| Crystal | Symmetry | Functional | Bulk modulus [GPa] | measured |
|---|---|---|---|---|
| ScHfGaGe3 | Amm2 | DFT-PBEsol | 104 | - |
| orthorhombic LaLuSe3 | Cmcm | r²SCAN+rVV10 | 70 | - |
| tetragonal ScTiAs | I4/mmm | DFT (r2SCAN) | 112 | - |
| tetragonal BaPtGe3 | I4mm | DFT (r2SCAN) | 84 | - |
| tetragonal Rh5HgGa4 | P4/mmm | DFT (r2SCAN) | 191 | - |
| rhombohedral Sr2Ni5Zn12 | R-3m | DFT (r2SCAN) | 88 | - |
| Ti2VIn | Cmcm | DFT (r2SCAN) | 106 | - |
| cubic GdRhTe | F-43m | DFT (r2SCAN) | 103 | - |
| tetragonal Ru4BeSi3 | I4/mmm | DFT (r2SCAN) | 273 | - |
| CdTiO3 | Pna21 | DFT (r2SCAN) | 169 | CdTiO3 (phase not stated): bulk modulus = 214 GPa |
| MnCo5Ga4 | C2/m | DFT (r2SCAN) | 166 | - |
| tetragonal LaMg6Zn2 | P4/mmm | DFT (r2SCAN) | 46 | - |
| monoclinic Ru2O5 | C2/c | DFT (r2SCAN) | 170 | - |
| tetragonal ZrTi2Ga5 | I4/mmm | r²SCAN+rVV10 | 120 | - |
| orthorhombic TiPt2 | Immm | DFT (r2SCAN) | 234 | - |
| hexagonal molybdenum monoarsenide | P-6m2 | r²SCAN+rVV10 | 202 | - |
| monoclinic Ti5TaC5 | C2/m | DFT (r2SCAN) | 240 | - |
| hexagonal BaCuAs | P6_3/mmc | DFT (r2SCAN) | 57 | - |
| monoclinic Li3Ni2SbO6 | C2/m | r²SCAN+U | 122 | - |
| monoclinic HfTeO5 | C2/c | DFT (r2SCAN) | 211 | - |
| spinel MnSc2Se4 | - | DFT (r2SCAN) | 64 | - |
| orthorhombic YSbSe3 | Pnma | DFT (r2SCAN) | 31 | - |
| tetragonal barium triselenide | P-42_1m | r²SCAN+rVV10 | 37 | - |
| monoclinic Zn2Sn2As3P | C2 | r²SCAN+rVV10 | 68 | - |